First-principles data

Crystal & Case & Method & Remark & Shortest bond length O-Al [Å] & Longest bond length O-Al [Å] & Bond length O-W (to the adsorbate) [Å] \\
\hline
bare (0001) surface of α-Al₂O₃ & surface O atom (bonded to 3 Al, and to W of the adsorbate; 0.2 Å below the adsorbate-free surface's top heavy atom; one of 2 alike) beside the adsorbed product of the step WF5* → WF4* + F* (earlier: WF6 dissociates at its bond to F), coverage 0.73 per nm² & r2SCAN+rVV10 & the product may have lower forms & 1.85 & 1.99 & 2.08 \\